| Crystal | Symmetry | Case | Theory | Remark | Result |
|---|---|---|---|---|---|
| WGe2 | I4/mmm | (101) surface | r²SCAN | - | surface energy 1.52 J m⁻² |
| β-Be3N2 | - | - | r²SCAN | - | shear modulus 189 GPa; elastic modulus 443 GPa |
| ilmenite NaSbO3 | R-3 | - | r²SCAN | - | magnetization M 0.00 μB/atom |
| monoclinic TiY3O6 | Pm | - | r²SCAN+U | - | ρ 5.27 g cm⁻³; formation energy ΔEcp relative to the most competing phases 40 meV/atom |
| orthorhombic Cr3NbTi2Ge3 | Amm2 | - | r²SCAN | - | formation energy -0.40 eV per atom |
| triclinic NiLi2P4O12 | P-1 | - | HSE06 | - | calculated Eg 6.01 eV |
| tetragonal Ga2CuPS2 | I-4m2 | - | r²SCAN+rVV10 | - | magnetization M 0.00 μB/atom |
| gamma-Ca2SiO4 | - | - | HSE06 | - | calculated Eg 5.93 eV |
| L12 Fe3Ga | Pm-3m | - | r²SCAN | - | incompressibility 175 GPa |
| orthorhombic Ge2Bi5 | Pmmn | - | r²SCAN+rVV10 | - | magnetization M 0.00 μB/atom |
| monoclinic Co2AgO4 | P2/m | - | r²SCAN+U | the magnetic order is undecided | maximum magnetic moment on an individual atom 1.07 μB; spontaneous magnetization 0.00 T; energetic preference for ferromagnetism over the lowest-lying alternative ordering -1 meV per magnetic atom |
| tetragonal Fe2Mn2Zn4Sm4Ba4O21 | P-4m2 | - | r²SCANh | 4f moments left out | magnetization M 0.00 μB/atom |
| Fe5AlB2 | I4/mcm | - | r²SCAN | - | ρ 6.68 g cm⁻³; formation energy ΔEcp relative to the most competing phases 93 meV/atom; cohesion energy 5.07 eV per atom; total density of states (TDOS) at EF 0.51 per eV per atom |
| CaSiO3 perovskite | I4/mcm | (114) facet | r²SCAN | - | surface energy 0.89 J m⁻² |
| cubic MoTi3 | Fm-3m | u: 4.5, double counting: fixed, bands: r2scan, kelvin: 600 | r²SCAN+DMFT at 600 K with U = 4.5 eV and a fixed double counting, paramagnetic | - | band gap of the paramagnetic state from DMFT 0.0 eV; mass renormalisation factor within DMFT 1.26; maximum single-axis long-lived local moment of the paramagnetic phase from DMFT 0.36 μB; maximum instantaneous local moment along a single axis (DMFT) 1.77 μB |
| cubic Ni23La6 | Fm-3m | - | r²SCAN | - | formation energy -0.17 eV per atom |